First-principles data

According to PBEsol, AgAu$_2$Y$_3$ (P4/mmm, No. 123) has a N(E) within ~0.4 eV of E$_F$ of 0.716 states/eV per atom.

At the HSE06 level, MgRh$_3$Ti$_2$ (P4/mmm, No. 123) shows a N(E) within ~0.4 eV of E$_F$ of 0.499 states/eV per atom.